[r²SCAN+rVV10+SOC] Ba2MgSn6 (P-3m1) (remark: doubtful: it includes the strain energy of another functional's geometry): formation energy = -0.52 eV atom⁻¹
[r²SCAN+SOC] Rb4BeP2 (R-3m) (remark: doubtful: it includes the strain energy of another functional's geometry): formation energy = -0.49 eV atom⁻¹
[DFT (PBEsol)] SrCuCo2F8 (Cmmm): formation energy = -2.13 eV atom⁻¹
[rVV10] ordered ReS0.5Se0.5Te (P-1), two-dimensional crystal, 1 layer: formation energy = -0.16 eV atom⁻¹
[mBEEF] CuTaNbSb3 (I212121): formation energy = -0.18 eV atom⁻¹
[r²SCAN+rVV10] Ni3GeTe2 (P63/mmc), two-dimensional crystal, 1 layer: formation energy = -0.19 eV atom⁻¹
[SOGGA] Sc3Ir2Ga4 (C2/m) (remark: doubtful: it includes the strain energy of another functional's geometry): formation energy = -0.80 eV atom⁻¹
[SG4] ordered Mg2.5Cd0.5La4Ge (I4/mmm): formation energy = -0.31 eV atom⁻¹
[DFT (r2SCAN)] YbAl2Si2 (P-3m1): formation energy = -0.41 eV atom⁻¹
[BEEF-vdW] SrZnGa2 (Cmcm) (remark: doubtful: it includes the strain energy of another functional's geometry): formation energy = -0.33 eV atom⁻¹
[DFT (LDA)] U2N3 (P-3m1) (remark: doubtful: it includes the strain energy of another functional's geometry): formation energy = -1.56 eV atom⁻¹ [observed: U2N3 (Ia-3): formation enthalpy -169.4 kcal/mol, or -1.469 eV/atom (298 K, dissociation pressure)]
[hybrid DFT (HSE06)] Fe2Ni3Al3 (Amm2) (remark: doubtful: it includes the strain energy of another functional's geometry): formation energy = -0.47 eV atom⁻¹